According to DFT-HSE06, VMo5 (Cmmm) has an electronic DOS in a window of about ±0.2 eV centered on the Fermi energy of 0.429 states/eV per atom. According to DFT-PBEsol, Al3BP3As (Pmm2) (+1.5% biaxial strain in the (001) plane, other dimensions held) has a frequency of the lowest Γ-point optical mode (negative values denote imaginary frequencies) of 92.17 cm^-1.